Simulation summary

Mn2VO4 in Cmc21; r²SCAN; maximum local magnetic moment: 4.12 Bohr magnetons; saturation magnetisation μ_0M_s: 0.00 T; energy advantage of parallel spin alignment over the best alternative arrangement: -46 meV per magnetic atom